Calculated properties

| formula | space group | system | functional | remark | change in the work function from the clean surface's [eV] |
|---|---|---|---|---|---|
| Cu | Fm-3m | indium as a solute on the (111) face, In dopant occupying a surface Cu lattice site at the step foot, one dopant per 7.6 Å step length, non-reconstructed (332) vicinal slab, 11.7 Å terraces, close-packed B-step with a triangular microfacet | PBEsol | converged only to about 0.04 eV | 0.08 |